{"formula": "CsAgHfTe3", "sg": "P21/m", "case": "small electron polaron", "xc": "r²SCAN+rVV10", "remark": "no self-trapped carrier was found", "trapping energy [eV]": 0.00}
{"formula": "ZnAlAsS", "sg": "R3m", "case": "self-trapped hole", "xc": "r2SCAN", "remark": "no self-trapped carrier was found", "trapping energy [eV]": 0.00}
{"formula": "Ba2MgSi2O7", "sg": "C2/c", "case": "self-trapped electron", "xc": "r2SCAN", "trapping energy [eV]": 0.05, "E_c − E_t [eV]": 0.87, "strain energy of the distorted lattice [eV]": 0.82}
{"formula": "Sr3P14", "sg": "P21/c", "case": "small electron polaron", "xc": "r2SCAN", "trapping energy [eV]": 0.25, "E_c − E_t [eV]": 1.18, "strain energy of the distorted lattice [eV]": 0.93, "hopping energy barrier E_hop [eV]": 0.25}
{"formula": "CaY2O4", "sg": "Cmcm", "case": "hole trapped by its own lattice distortion", "xc": "r2SCAN", "trapping energy [eV]": 0.55, "level position above the VBM [eV]": 1.74, "strain energy of the distorted lattice [eV]": 1.19}
{"formula": "AuSeO3", "sg": "P-1", "case": "hole trapped by its own lattice distortion", "xc": "r²SCAN+rVV10", "trapping energy [eV]": 0.13, "level position above the VBM [eV]": 0.42, "strain energy of the distorted lattice [eV]": 0.29}
{"formula": "Na5Nd4Si4O16F", "sg": "I-4", "case": "self-trapped electron", "xc": "r2SCAN", "remark": "no self-trapped carrier was found", "trapping energy [eV]": 0.00}
{"formula": "wolframite-type MgWO4", "sg": "P2/c", "case": "small electron polaron", "xc": "r2SCAN", "trapping energy [eV]": 0.39, "E_c − E_t [eV]": 1.25, "strain energy of the distorted lattice [eV]": 0.86, "hopping energy barrier E_hop [eV]": 0.07}
{"formula": "TlAgTe", "sg": "Pnma", "case": "self-trapped hole", "xc": "r²SCAN+rVV10", "remark": "no self-trapped carrier was found", "trapping energy [eV]": 0.00}
{"formula": "AgMg2AlSe4", "sg": "I-42m", "case": "self-trapped hole", "xc": "r²SCAN+rVV10", "trapping energy [eV]": 0.11, "level position above the VBM [eV]": 0.47, "strain energy of the distorted lattice [eV]": 0.36}
{"formula": "CsAgO", "sg": "I4/mmm", "case": "small electron polaron", "xc": "r²SCAN+rVV10", "remark": "no self-trapped carrier was found", "trapping energy [eV]": 0.00}
{"formula": "NaCa2IO6", "sg": "P21/c", "case": "small electron polaron", "xc": "r2SCAN", "trapping energy [eV]": 0.91, "E_c − E_t [eV]": 2.41, "strain energy of the distorted lattice [eV]": 1.50, "hopping energy barrier E_hop [eV]": 0.56}
{"formula": "HgCdSeS", "sg": "R3m", "case": "small electron polaron", "xc": "r²SCAN+rVV10", "remark": "no self-trapped carrier was found", "trapping energy [eV]": 0.00}
{"formula": "C2H9BKN", "sg": "P21/c", "case": "small electron polaron", "xc": "r²SCAN+rVV10", "remark": "no self-trapped carrier was found", "trapping energy [eV]": 0.00}
{"formula": "Cu3PS4", "sg": "Pmn21", "case": "self-trapped electron", "xc": "r2SCAN", "remark": "the carrier may be free", "trapping energy [eV]": 0.14, "E_c − E_t [eV]": 0.58, "strain energy of the distorted lattice [eV]": 0.44}
{"formula": "Bi(BF4)3", "sg": "P63/m", "case": "hole trapped by its own lattice distortion", "xc": "r2SCAN", "trapping energy [eV]": 2.18, "level position above the VBM [eV]": 4.99, "strain energy of the distorted lattice [eV]": 2.81}
{"formula": "La(CN2)Cl", "sg": "P21/m", "case": "hole trapped by its own lattice distortion", "xc": "r2SCAN", "trapping energy [eV]": 0.41, "level position above the VBM [eV]": 1.06, "strain energy of the distorted lattice [eV]": 0.65}
{"formula": "BaSiN2", "sg": "Cmce", "case": "small electron polaron", "xc": "r2SCAN", "remark": "no self-trapped carrier was found", "trapping energy [eV]": 0.00}
{"formula": "Sc2Se3", "sg": "Fddd", "case": "hole trapped by its own lattice distortion", "xc": "r2SCAN", "remark": "no self-trapped carrier was found", "trapping energy [eV]": 0.00}
{"formula": "C20H4F10O6", "sg": "P21/c", "case": "hole trapped by its own lattice distortion", "xc": "r²SCAN+rVV10", "trapping energy [eV]": 0.24, "level position above the VBM [eV]": 0.52, "strain energy of the distorted lattice [eV]": 0.28, "hopping energy barrier E_hop [eV]": 0.24}
{"formula": "Ba2TiSnO6", "sg": "Fm-3m", "case": "small electron polaron", "xc": "r2SCAN", "trapping energy [eV]": 0.59, "E_c − E_t [eV]": 1.42, "strain energy of the distorted lattice [eV]": 0.83}
{"formula": "Bi2Se3", "sg": "C2/m", "case": "self-trapped electron", "xc": "r²SCAN+rVV10", "remark": "no self-trapped carrier was found", "trapping energy [eV]": 0.00}
{"formula": "Lu2Ti4O11", "sg": "C2/c", "case": "hole trapped by its own lattice distortion", "xc": "r2SCAN", "trapping energy [eV]": 0.67, "level position above the VBM [eV]": 1.79, "strain energy of the distorted lattice [eV]": 1.12, "hopping energy barrier E_hop [eV]": 0.25}
{"formula": "CaMg2N2", "sg": "P-3m1", "case": "hole trapped by its own lattice distortion", "xc": "r2SCAN", "remark": "no self-trapped carrier was found", "trapping energy [eV]": 0.00}
{"formula": "chalcopyrite ZnGeP2", "sg": "I-42d", "case": "self-trapped electron", "xc": "r2SCAN", "remark": "no self-trapped carrier was found", "trapping energy [eV]": 0.00}
{"formula": "BaSi2O2N2", "sg": "Pbcn", "case": "self-trapped hole", "xc": "r2SCAN", "trapping energy [eV]": 0.62, "level position above the VBM [eV]": 1.70, "strain energy of the distorted lattice [eV]": 1.08, "hopping energy barrier E_hop [eV]": 0.05}
{"formula": "Ruddlesden-Popper Ba2ZrO4", "sg": "I4/mmm", "case": "self-trapped hole", "xc": "r2SCAN", "trapping energy [eV]": 0.50, "level position above the VBM [eV]": 1.52, "strain energy of the distorted lattice [eV]": 1.02, "hopping energy barrier E_hop [eV]": 0.09}
{"formula": "LiAlTe2", "sg": "I-42d", "case": "hole trapped by its own lattice distortion", "xc": "r²SCAN+rVV10", "remark": "no self-trapped carrier was found", "trapping energy [eV]": 0.00}
{"formula": "Ca2Pb", "sg": "Pnma", "case": "self-trapped electron", "xc": "r2SCAN", "remark": "no self-trapped carrier was found", "trapping energy [eV]": 0.00}
{"formula": "CdZn3Se4", "sg": "P-4m2", "case": "self-trapped electron", "xc": "r²SCAN+rVV10", "remark": "no self-trapped carrier was found", "trapping energy [eV]": 0.00}
{"formula": "Pb2Ti3O8", "sg": "C2/m", "case": "small electron polaron", "xc": "r²SCAN+rVV10", "trapping energy [eV]": 0.34, "E_c − E_t [eV]": 0.98, "strain energy of the distorted lattice [eV]": 0.64}
{"formula": "Lu2O2(O2)", "sg": "C2/m", "case": "hole trapped by its own lattice distortion", "xc": "r2SCAN", "trapping energy [eV]": 0.62, "level position above the VBM [eV]": 1.74, "strain energy of the distorted lattice [eV]": 1.12, "hopping energy barrier E_hop [eV]": 0.23}